DFT results

Calculations on an O vacancy in amorphous In-Ga oxide (In:Ga = 1:2) (180-atom sample no. 6) with HSE06 (relaxed in HSE06) + transition-state theory with r2SCAN prefactors (remark: a learned potential made the glass; not checked against measurements; corrected for the glass's own relaxation) yield a log10 of the defect diffusion coefficient in cm²/s at 100 °C, with the Fermi level at the CBM and trapping at charge 0 of -22.2, a log10 of the defect diffusion coefficient in cm²/s at 200 °C, with the Fermi level at the CBM and trapping at charge 0 of -17.7, a log10 of the defect diffusion coefficient in cm²/s at 300 °C, with the Fermi level at the CBM and trapping at charge 0 of -14.7 and a log10 of the defect diffusion coefficient in cm²/s at 400 °C, with the Fermi level at the CBM and trapping at charge 0 of -12.7.

With HISS + transition-state theory with r2SCAN prefactors, we obtain for vacant O site in amorphous InGaZnO₄ (168-atom supercell, sample 1) (remark: a learned potential made the glass; not checked against measurements; the highest saddle's energy is only estimated) a log10 of the defect diffusion coefficient in cm²/s at 100 °C, with the Fermi level at the CBM and trapping at charge 0 of -29.7, a log10 of the defect diffusion coefficient in cm²/s at 200 °C, with the Fermi level at the CBM and trapping at charge 0 of -23.6, a log10 of the defect diffusion coefficient in cm²/s at 300 °C, with the Fermi level at the CBM and trapping at charge 0 of -19.6 and a log10 of the defect diffusion coefficient in cm²/s at 400 °C, with the Fermi level at the CBM and trapping at charge 0 of -16.8.